DFT results

rhombohedral Cs4ZnP2 [No. 166], (10-11)-oriented surface; r²SCAN+U; γ_surf: 0.2 J/m2
tetragonal TiSn2O6 [No. 113]; r2SCAN; thermal-conductivity-weighted median phonon mean free path at room temperature from r2SCAN BTE calculations: 29.8 nm; directionally averaged lattice thermal conductivity κ_l at room temperature for a monoisotopic composition (Peierls–Boltzmann equation, r2SCAN): 7.16 W/m·K; proportion of heat-carrying phonon scattering due to four-phonon interactions in an r2SCAN BTE calculation at room temperature: 14.3 %
ZnInAsS [R3m]; r²SCAN+rVV10; V/N: 24 A^3/atom
tetragonal Cd4BeS5 [No. 82]; r2SCAN; formation energy from the elements: -0.9 eV/atom
cubic SnS2 [No. 227]; r2SCAN; ρ_calc: 4.27 g/cm³; E_compound − E_competing phases: -79 meV/atom; energy of cohesion: 3.54 eV/atom; vs experimental value: SnS2 (P-3m1): cohesive energy = 3.49 eV per atom (heats of formation); SnS2 (berndtite, P-3m1): density = 4.5 g/cm³ (synthetic)
Sr2MnWO6 [P21/c]; r²SCAN+U; ρ_calc: 6.53 g/cm³; E_compound − E_competing phases: -43 meV/atom; vs experimental value: Sr2MnWO6 (cubic, (NH4)3FeF6 type, Fm-3m): density = 6.59 g/cm³ (calculated from lattice constant)
BaNb7O9 [P4/mmm]; anisotropic Eliashberg theory in r²SCAN; Tc within anisotropic Migdal-Eliashberg theory at the r2SCAN level: 0.1 K
B1 MgSe; derived from AMSET without the carriers' screening of phonons (r²SCAN's bands fitted to HSE06's, with spin-orbit coupling), and from the phonons' Boltzmann equation (r²SCAN); maximum n-type thermoelectric figure of merit at 900 K (κ_L scaled from 300 K): 0.261
tetragonal CaCu9Ga4 [No. 140]; Meep, on r²SCAN; WGP ER (λ = 193 nm): 11.9 dB; wire-grid transmittance T at λ = 193 nm: 25 %
triclinic Hf3SnO8 [No. 1], temperature: 300; r2SCAN; largest principal value of the r2SCAN BTE lattice thermal conductivity tensor at room temperature: 7.67 W/m·K; directionally averaged lattice thermal conductivity κ_l at room temperature for a monoisotopic composition (Peierls–Boltzmann equation, r2SCAN): 6.91 W/m·K; proportion of heat-carrying phonon scattering due to four-phonon interactions in an r2SCAN BTE calculation at room temperature: 4.5 %; thermal-conductivity-weighted median phonon mean free path at room temperature from r2SCAN BTE calculations: 44.5 nm; phononic thermal conductivity κ_ph parallel to the crystallographic a axis at room temperature from the BTE at the r2SCAN level: 7.42 W/m·K; lattice thermal cond. κ_latt ∥ b (T = 300 K, r2SCAN, Boltzmann eq.): 7.37 W/m·K
NbI2Cl2 [Immm], (121) surface; r²SCAN+rVV10; γ_surf: 0.3 J/m2
rhombohedral BaMg2(PO4)2 [No. 148], temperature: 300; HSE06; phonon thermal conductivity in the direction of highest conductivity at room temperature from HSE06 Boltzmann transport calculations: 4.38 W/m·K; κ_L,avg (300 K, isotopically pure, BTE, HSE06): 3.53 W/m·K; HSE06-BTE ratio of four-phonon to total scattering for heat-conducting modes at room temperature: 10.4 %; phonon mean free path at which the normalized cumulative κ_L reaches 0.5 (BTE with HSE06, T = 300 K): 6.0 nm; BTE-calculated a-axis lattice thermal conductivity κ_L at room temperature at the HSE06 level: 4.38 W/m·K; b-axis lattice thermal conductivity at room temperature (HSE06, phonon BTE): 4.38 W/m·K
orthorhombic K2NaAlAs2 [No. 72]; r2SCAN; V/N: 27 A^3/atom
trigonal NbVGeC [No. 164]; r2SCAN; ρ_calc: 7.25 g/cm³; E_compound − E_competing phases: 41 meV/atom; energy of cohesion: 6.18 eV/atom; total DOS at the Fermi energy: 0.50 per eV per atom
rhombohedral Ho3VO6 [No. 148], (21-34)-oriented surface; r2SCAN; γ_surf: 1.4 J/m2
monoclinic KNdGeS4 [No. 4], (10-4)-oriented surface; r²SCAN+rVV10; γ_surf: 0.4 J/m2